Computed values

We ran r2SCAN+rVV10 on Na3Sc3ZrTe8 (sodium scandium zirconium telluride) (space group R-3m) and found that its scandium 3d occupation number per atom is 1.7, its zirconium 4d occupation number per atom is 2.7, its tellurium 5s occupation number per atom is 1.8, its tellurium 5s band centre (filled states only, valence band top at zero) is -10.81 eV, its tellurium 5p occupation number per atom is 4.8 and its tellurium 5p band centre (filled states only, valence band top at zero) is -2.39 eV.

When columbite-type cadmium metavanadate is calculated with DFT (r2SCAN), the electron DOS effective mass is 4.6 m_e, the conduction-band effective DOS at 300 K is 2.4e+20 per cm³, the CB1–CB2 separation is 0.00 eV, the effective mass of a hole (m*h) is 4.2 m_e, the mh* (DOS) is 8.6 m_e and the valence-band effective DOS at 300 K is 6.3e+20 per cm³.

We ran r2SCAN+U on MnAlO4 (space group I41md) and found that its average volume of manganese atoms by Bader partitioning is 6.5 Å³, its average volume of aluminum atoms by Bader partitioning is 3.1 Å³ and its average volume of oxygen atoms by Bader partitioning is 11.3 Å³.

We ran r2SCAN+U+rVV10 on NiMnI6 (nickel manganese iodide) (space group C2/m) and found that its magnetization is 0.10 T and its electron spin polarisation at εF is 2 %.

When intermetallic SrNi4In (space group F-43m) is calculated with DFT (r2SCAN), the interband imaginary permittivity ε″ at 3 eV is 8.0 and the interband imaginary permittivity ε″ at 5 eV is 6.2.

We ran DFT (r2SCAN) on Ca4Al6O12(SO4) (space group I-4) and found that its elastic shear modulus is 34.3 GPa, its modulus of elasticity is 89.5 GPa, its Poisson's ratio (μ) is 0.30, its mass density is 2.55 g/cm^3, its bulk modulus B is 76.3 GPa and its universal anisotropy is 0.45. When Ca4Al6O12(SO4) (ye'elimite, I4132) is measured, the density is 2.61 g/cm³ (from unit cell, X-ray).

We ran hybrid DFT (HSE06) on Co5PdS8 (cobalt palladium sulfide) (space group F-43m) and found that its calculated bandgap is 0.00 eV.

When Sc4Ir2ZnGa (space group R-3m) is calculated with DFT (r2SCAN), the atomic volume is 17.4 Å3/atom.

When Ba2CaCu2CdO6 (space group P4/mmm) is calculated with r2SCAN shifted to the HSE06 gap, the index of refraction at 589 nm for light polarized perpendicular to the c-axis is 3.54 and the c-axis refractive index at 589 nm is 2.37.

When MgHg2Cd2Se5 (magnesium mercury cadmium selenide) (space group I-4m2) is calculated with hybrid DFT (HSE06), the calculated bandgap is 0.97 eV.

When Na4TlCu3F12 (space group Im-3) is calculated with r2SCAN+U, the atomic volume is 13.2 Å3/atom.

We ran DFT (r2SCAN) on Y2HfZrP4 (space group P2/m) and found that its ρλ along the worst axis is 16.0 ×10⁻¹⁶ Ω m².

We ran DFT (r2SCAN) on intermetallic Mg2In8Ga (space group P4/mmm) and found that its elastic shear modulus is 6.1 GPa, its modulus of elasticity is 17.6 GPa, its Poisson's ratio (μ) is 0.43, its mass density is 6.36 g/cm^3, its bulk modulus B is 44.5 GPa and its universal anisotropy is 1.5.

We ran DFT (r2SCAN) on intermetallic MgAu7Ga2Bi2 (space group C2/m) and found that its interband imaginary permittivity ε″ at 3 eV is 6.8 and its interband imaginary permittivity ε″ at 5 eV is 4.6.

We ran DFT (r2SCAN) on Zr4C3O (space group Cmmm) and found that its elastic stiffness C44 is 156 GPa, its elastic stiffness C55 is 173 GPa and its elastic stiffness C66 is 152 GPa.

We ran DFT (r2SCAN) on TiCo4Pt (space group F-43m) and found that its ωp is 3.50 eV, its rms electron group velocity at EF is 2.32 ×10⁵ m/s, its resistivity–mean free path product (ρλ) is 12.0 ×10⁻¹⁶ Ω m² and its current spin polarization is 40 %.

We ran DFT (r2SCAN) on Th4Ge3N2 (space group C2/m) and found that its germanium 4p occupation number per atom is 2.9, its band center ε_4p − EF of occupied Ge states is -1.72 eV, its nitrogen 2p occupation number per atom is 3.7 and its band center ε_2p − EF of occupied N states is -3.54 eV.

We ran DFT (r2SCAN) on intermetallic RhPd4Ag (space group Fddd) and found that its atomic volume is 15.2 Å3/atom.

We ran DFT (r2SCAN) on ScNi6In6 (space group Immm) and found that its partial DOS of Sc 3d states at EF per eV and Sc atom is 0.99, its partial DOS of Ni 3d states at EF per eV and Ni atom is 0.58, its partial DOS of In 5s states at EF per eV and In atom is 0.036 and its partial DOS of In 5p states at EF per eV and In atom is 0.33.

When V2Os3Si2 (vanadium osmium silicide) (space group R3m) is calculated with DFT (r2SCAN), the R(450 nm) is 58 %, the R(550 nm) is 57 %, the R(633 nm) is 55 % and the R(650 nm) is 55 %.

We ran r2SCAN+U+rVV10 shifted to the HSE06 gap on Cs2KTiBr6 (cesium potassium titanium bromide) (space group Immm) and found that its refractive index extrapolated to infinite wavelength is 1.77, its high-frequency relative permittivity is 3.14, its real part of the complex refractive index at 589 nm is 1.82, its lowest photon energy with direct absorption coefficient α_dir ≥ 1 μm⁻¹ is 2.82 eV, its calculated onset energy in excess of the band gap Eg is 0.30 eV and its lowest photon energy with direct absorption coefficient α_dir ≥ 10 μm⁻¹ is 4.16 eV.

We ran r2SCAN+U on ZnVO3 (zinc vanadium oxide) (space group P-1) and found that its dE_g/dP is -11.4 meV/GPa, its calculated ∂Eg/∂(ln V) is 0.52 eV, its calculated volume deformation potential of the minimum direct band gap is -0.20 eV, its logarithmic derivative of the magnetic moment with respect to volume is 0.13 and its bulk modulus B is 45.5 GPa.

We ran DFT (r2SCAN) on ZrIrZnAl (space group F-43m) and found that its aluminum 3p occupation number per atom is 2.7 and its aluminum 3p band centre (filled states only, valence band top at zero) is -3.56 eV.

We ran r2SCAN+rVV10 on CsCdPuTe3 (cesium cadmium plutonium telluride) (space group Cmcm) and found that its net spin moment is 0.83 μB/atom.